formula, system, method, remark, initial-state chemical shift of the O 1s binding energy from its mean in the defect-free film [eV], defect-induced initial-state shift in the O 1s binding energy of the same atom [eV]
"InGaZnO₄ (amorphous, quench rate = 270 K/ps)", "O atom (bonded to 3 In and 1 Zn; 3.37 Å from the defect) at an O vacancy holding two H (charge 0; as two H on metals; the missing O was bonded to 2 In and 2 Zn; nearest metals Zn at 1.8 Å, Zn at 2.0 Å, In at 2.2 Å, Ga at 3.4 Å and Ga at 3.5 Å)", r2SCAN meta-GGA, not checked against measurements; a learned potential made the glass; includes a lasting rearrangement of the glass; with the core hole its sign may differ, 0.12, -0.53